DFT results

| formula | symmetry | system | functional | remark | surface energy γ [J m-2] |
|---|---|---|---|---|---|
| ZrIn2 | #141 | (001) surface, t_film = 20.3 Å | r2SCAN meta-GGA | - | 1.1 |
| MgPdGa | #62 | (100) surface, t_film = 11.6 Å | HSEsol | doubtful: it includes the strain energy of another functional's geometry | 1.3 |
| LaSbP2 | #8 | (010) surface, t_film = 11.9 Å | DFT (PBEsol) | doubtful: the cells may differ in a second way, such as a distortion that only some of them made, so their differences needn't come from the stated change | 0.9 |
| TiMoSi4 | #12 | (001) surface, t_film = 21.2 Å | PET-MAD-S 1.6 (machine-learned potential) | - | 1.5 |
| Ba3Sr | #63 | (001) surface, t_film = 13.7 Å | HSE06 hybrid DFT | doubtful: it includes the strain energy of another functional's geometry | 0.3 |
| hcp barium | - | (0001) surface, t_film = 3.6 Å | DFT (PBEsol) | - | 0.4 |
| Mg6RhAg2 | #164 | (0001) surface, t_film = 8.7 Å | WC | doubtful: it includes the strain energy of another functional's geometry | 0.9 |
| BaAg4Sb2 | #136 | (100) surface, t_film = 12.7 Å | DFT (PBEsol) | - | 0.6 |
| MgLaPd2Al | #129 | (100) surface, t_film = 10.7 Å | HISS | doubtful: it includes the strain energy of another functional's geometry | 1.0 |
| LaHfAu2Ga2 | #187 | (11-20) surface, t_film = 4.4 Å | SG4 | doubtful: it includes the strain energy of another functional's geometry | 1.5 |
| WCo | #194 | (10-10) surface, t_film = 8.3 Å | DFT (PBEsol) | - | 3.5 |
| Ti4CO5 | #12 | (100) surface, t_film = 18.3 Å | DFT-LDA | - | 1.0 |